First-principles data

When Cd2SrAs2 (P-3m1) is calculated with DFT (LDA), the lowest zone-center optical phonon frequency (negative if imaginary) is 62.71 cm-1.
When Al5GaAs6 (Pmm2) (0.5 GPa) is calculated with DFT-PBEsol, the lowest zone-center optical phonon frequency (negative if imaginary) is 60.57 cm-1, the average electronic part of the relative permittivity is 10.13 and the long-wavelength index of refraction (isotropic average) is 3.183.
We ran DFT-PBEsol on Cd3SbBr3 (Pm) and found that its lowest zone-center optical phonon frequency (negative if imaginary) is 20.55 cm-1.
When NbY3O7 (Pnma) (with the lattice vectors of La3NbO7) is calculated with DFT-PBEsol, the lowest zone-center optical phonon frequency (negative if imaginary) is -70.66 cm-1, the average electronic part of the relative permittivity is 4.685 and the long-wavelength index of refraction (isotropic average) is 2.164.
We ran DFT (LDA) on Sc2SbS (R-3m) and found that its lowest zone-center optical phonon frequency (negative if imaginary) is 171.8 cm-1.
We ran MACE-MPA-0+D3(BJ) (machine-learned potential) on C11H12FIN4O3 (P1) (2 GPa) and found that its lowest zone-center optical phonon frequency (negative if imaginary) is 52.30 cm-1.
When W3Ni (Fm-3m) is calculated with EAM (force field), the lowest zone-center optical phonon frequency (negative if imaginary) is 178.7 cm-1.
We ran PET-OMat-S (machine-learned potential) on GaV3C2 (P6_3/mmc) and found that its lowest zone-center optical phonon frequency (negative if imaginary) is 81.76 cm-1.
We ran DFT-PBEsol on cubic TaC (biaxially strained by +1.6% in the (001) plane, cell otherwise fixed) and found that its lowest zone-center optical phonon frequency (negative if imaginary) is 508.7 cm-1.
When CO2 (P42/mnm) (at 6 GPa) is calculated with HSE06+D3, the lowest zone-center optical phonon frequency (negative if imaginary) is 149.1 cm-1.
When AlAuV4B2 (P-6m2) is calculated with hybrid DFT (HSE06), the lowest zone-center optical phonon frequency (negative if imaginary) is 85.91 cm-1.
We ran DFT-PBEsol on CrTa2 (I4/mmm) and found that its lowest zone-center optical phonon frequency (negative if imaginary) is 135.0 cm-1.
We ran HSE06+D3(BJ) on C4F4S3 (P-1) and found that its lowest zone-center optical phonon frequency (negative if imaginary) is 29.07 cm-1.
When ScIn2Ga2N5 (R3m) is calculated with PET-OMat-S (machine-learned potential), the lowest zone-center optical phonon frequency (negative if imaginary) is 55.83 cm-1.
When Au2Cu2AgPd3 (R3m) is calculated with SevenNet-0 (machine-learned potential), the lowest zone-center optical phonon frequency (negative if imaginary) is 46.99 cm-1.
Measurements on unstrained SiC (cubic, F-43m) find a refractive index of 2.7104 (at 467 nm, 300 K, high purity, defect free). Measurements on unstrained SiC (zincblende, F-43m) find an electronic permittivity of 6.48. Measurements on unstrained SiC (α (4H or 6H)) find a size of the birefringence of 0.043 (single crystal, at 589 nm). We ran DFT-PBEsol on 3C-SiC (F-43m) ((111)-plane biaxial strain: +2%) and found that its lowest zone-center optical phonon frequency (negative if imaginary) is 747.8 cm-1, its average electronic part of the relative permittivity is 7.154, its long-wavelength index of refraction (isotropic average) is 2.675 and its birefringence (ne − no) is -0.036.
When BiRuCa2O6 (Fm-3m) is calculated with MACE-MPA-0 (machine-learned potential), the lowest zone-center optical phonon frequency (negative if imaginary) is -247.7 cm-1.
When MgTaPt6 (P4/mmm) is calculated with DFT-PBEsol, the lowest zone-center optical phonon frequency (negative if imaginary) is 94.97 cm-1.
We ran SevenNet-l3i5 (machine-learned potential) on In2Zn2N2SO (Pm) and found that its lowest zone-center optical phonon frequency (negative if imaginary) is 66.82 cm-1.
When NiPtIr6 (P4/nmm) is calculated with SevenNet-0 (machine-learned potential), the lowest zone-center optical phonon frequency (negative if imaginary) is 39.85 cm-1.
We ran DFT (r2SCAN) on ZnHgCdTe3 (P3m1) and found that its lowest zone-center optical phonon frequency (negative if imaginary) is 22.10 cm-1.
When AlCo2Ta2Sb (I-42d) is calculated with SevenNet-0 (machine-learned potential), the lowest zone-center optical phonon frequency (negative if imaginary) is 65.52 cm-1.
When V2ZrC (Cmcm) is calculated with MACE-MPA-0 (machine-learned potential), the lowest zone-center optical phonon frequency (negative if imaginary) is 112.8 cm-1.
We ran MACE-MPA-0 (machine-learned potential) on Ga4AuPdSc2 (Amm2) and found that its lowest zone-center optical phonon frequency (negative if imaginary) is 67.85 cm-1.